Calculated properties

| Compound | Space group | System | Theory | Remark | Lowest plasmon excitation energy (polarization-averaged or polarized along the best-conducting direction) [eV] |
|---|---|---|---|---|---|
| CsHg<sub>2</sub> | Imma, #74 | wavelength: 555, thickness: 10 | PBEsol, for the best-conducting or the mean polarisation | above a zero of ε1 at 1.70 eV that is too damped to count | 6.05 |
| LiAuBi | F-43m | - | r2SCAN, for the best-conducting or the mean polarisation | - | 1.68 |
| Nb<sub>2</sub>SiB<sub>2</sub> | P4/mbm, #127 | wavelength: 633, thickness: 10 | PBEsol, for the best-conducting or the mean polarisation | above a zero of ε1 at 1.23 eV that is too damped to count | 22.12 |
| YScSCl2 | P3m1 | - | r2SCAN+rVV10, for the best-conducting or the mean polarisation | - | 3.09 |
| SrPd2Si2 | I4/mmm | wavelength: 633, thickness: 10 | PBE, for the best-conducting or the mean polarisation | - | 13.68 |
| Li<sub>9</sub>Cu<sub>5</sub>Si<sub>5</sub> | R3m, #160 | - | r2SCAN, for the best-conducting or the mean polarisation | above a zero of ε1 at 2.02 eV that is too damped to count | 15.78 |
| ZrBe<sub>2</sub> | P6/mmm, #191 | - | r2SCAN+rVV10, for the best-conducting or the mean polarisation | - | 5.87 |
| HfP (hafnium phosphide) | P6<sub>3</sub>/mmc, #194 | wavelength: 633, thickness: 10 | r2SCAN, for the best-conducting or the mean polarisation | above a zero of ε1 at 1.01 eV that is too damped to count | 20.04 |